First-principles data

## austenitic Ni2MnGa, +4.5% biaxial strain in the (111) plane
rev-vdW-DF2 results
magnetic moment per atom: 1.01 μB/atom
experimental value: unstrained Ni2MnGa (Fm-3m): saturation moment per atom 1.05 μB

## Ba3HfSn2O9 (P4/mmm), -3% biaxial strain in the (001) plane
PET-OMat-S (machine-learned potential) results
strain energy: 27.31 meV per atom
average in-plane stress (tensile positive): -10.51 GPa

## CdS (P-6m2)
GGA-PBEsol results
remark: doubtful: it includes the strain energy of another functional's geometry
energy relative to wurtzite: 292.8 meV per atom

## MgZnIn4O8 (F-43m)
PW91 results
E_f: -1.74 eV atom⁻¹